Simulation summary

Crystal; System; Method; Remark; Arrhenius activation energy for molecular desorption (250 °C) [eV]; log10 k_des (k_des in s⁻¹) for desorption of the intact molecule at 150 °C; log10 k_des (k_des in s⁻¹) for desorption of the intact molecule at 250 °C; log10 k_des (k_des in s⁻¹) for desorption of the intact molecule at 350 °C
amorphous Si3N4 with 4.3 NH2 and 4.3 NH per nm²; "tricarbonyl(trimethylenemethane)ruthenium adsorbed on a full inhibitor layer of butylamine (bound by BuNH2 → C4H11N*; 1.7 per nm²), 1.16 nm² cell"; transition-state theory on ωB97M-V//r2SCAN+rVV10; "not checked against measurements; one patch of a glass that a learned potential made; the reference layer relaxed to a lower form; the slab has a lower form; with estimated vibrations"; 0.75; 8.5; 10.3; 11.4